Computed values

With DFT (PBEsol), we obtain for a (10$\bar{1}$2)-oriented surface of NbC$_{8}$ (niobium carbide) in P6/mmm, hexagonal a surface energy of 0.28 J/m².
With r2SCAN meta-GGA, we obtain for a (100)-oriented surface of Ag$_{2}$AuRhS$_{4}$ (silver gold rhodium sulfide) in Pbam, orthorhombic a surface energy of 0.53 J/m².